First-principles data

1. a free-standing (001) film of 6 cation layers cut from antipolar orthorhombic (Pbca) ZrO2, indexed on a 10.1 × 5.3 × 5.1 Å cell, with 2 HF taken up on each face per 53 Å² cell: PBEsol on r2SCAN+rVV10 geometries (remark: not checked against measurements; sensitive to the arrangement of H) vacuum-level difference ΔE_vac between the two sides (absolute value) 0.00 eV
2. isolated slab of 6 cation layers cleaved from bulk brookite TiO2 parallel to (010), indexed on a 9.2 × 5.4 × 5.1 Å cell, with 5 H2O taken up on each face per 47 Å² cell: r2SCAN on r2SCAN+rVV10 geometries (remark: not checked against measurements; some molecules are loosely bound and turn easily; sensitive to the arrangement of H) vacuum-level difference ΔE_vac between the two sides (absolute value) 0.00 eV
3. freestanding (110)-oriented film of GeO2 in the α-PbO2 structure (Pbcn, 4 cation layers thick), indexed on a 4.3 × 5.3 × 4.8 Å cell, with 3 H2O taken up on each face per 33 Å² cell: r2SCAN on r2SCAN+rVV10 geometries (remark: not checked against measurements; some molecules are loosely bound and turn easily; sensitive to the arrangement of H) vacuum-level difference ΔE_vac between the two sides (absolute value) 0.01 eV
4. freestanding GaN thin film with (100) surfaces and 8 cation layers derived from the Fm-3m rocksalt structure, 2×2 cell, with 3 H2O taken up on each face per 36 Å² cell: PBEsol on r2SCAN+rVV10 geometries (remark: not checked against measurements; it may have no barrier to the lower form; sensitive to the arrangement of H; only metastable) vacuum-level difference ΔE_vac between the two sides (absolute value) 0.01 eV
5. freestanding (011)-oriented antipolar Pbca HfO2 thin film with a thickness of 8 cation layers, indexed on a 10.0 × 5.2 × 5.0 Å cell, with 6 H2O taken up on each face per 72 Å² cell: r2SCAN on r2SCAN+rVV10 geometries (remark: not checked against measurements; some molecules are loosely bound and turn easily; sensitive to the arrangement of H) vacuum-level difference ΔE_vac between the two sides (absolute value) 0.00 eV
6. unsupported (110) thin film of fluorite-structured CeO2 (Fm-3m) with 8 cation layers, with 2 HCl taken up on each face per 42 Å² cell: LDA on r2SCAN+rVV10 geometries (remark: not checked against measurements; sensitive to the arrangement of H) vacuum-level difference ΔE_vac between the two sides (absolute value) 0.20 eV
7. isolated slab with 8 metal-atom layers built from bulk non-polar Pbcn Hf0.5Zr0.5O2 in the (011) orientation, indexed on a 4.9 × 5.7 × 5.2 Å cell, Hf and Zr in alternate planes, with 3 H2O taken up on each face per 38 Å² cell: LDA on r2SCAN+rVV10 geometries (remark: not checked against measurements; sensitive to the arrangement of H) vacuum-level difference ΔE_vac between the two sides (absolute value) 0.22 eV
8. free-standing 6-cation-layer film of BCT-ZnO (P42/mnm) with (100) faces, indexed on a 5.5 × 5.5 × 3.3 Å cell, 2×1 cell, with 2 H2O taken up on each face per 36 Å² cell: r2SCAN+rVV10 (remark: not checked against measurements; sensitive to the arrangement of H) vacuum-level difference ΔE_vac between the two sides (absolute value) 0.00 eV, ionisation energy minus that of the adsorbate-free film (taken from the bulk valence band edge, mean of both sides) -0.43 eV